Calculated properties

VPO5 (vanadyl phosphate) in P3m1, treated as non-magnetic
functional: r2SCAN meta-GGA
E_form: -2.1 eV per atom
measured: VPO5 (phase not stated): formation enthalpy = -1658.5 kJ/mol (298 K)

Sr2Cu3O5 in Immm
functional: r²SCAN+U
net spin moment: 0.0 Bohr magnetons per atom

CuCoAuSe3 in P2/m
functional: r²SCAN+rVV10
ρ_calc: 7.40 g cm⁻³
decomposition energy (negative if stable): 180 meV per atom
atomisation energy per atom: 3.59 eV per atom
Fermi-level density of states: 0.40 per eV per atom

YW2O6 in C2/m
functional: r²SCAN+U
ρ_calc: 7.59 g cm⁻³
decomposition energy (negative if stable): 143 meV per atom
Fermi-level density of states: 0.13 per eV per atom

BaLa2SnTe2 in P-3m1
functional: r2SCAN meta-GGA
E_form: -1.6 eV per atom

BiIrSbO7 in P-1
functional: r²SCAN+rVV10
E_form: -1.1 eV per atom

KCoO2 in P1, (101) surface
functional: r2SCAN meta-GGA
remark: may be polar
surface energy γ: 0.4 J/m²

NiAlSb in F-43m, (100) surface plane, treated as non-magnetic
functional: r2SCAN meta-GGA
electron work function: 4.3 eV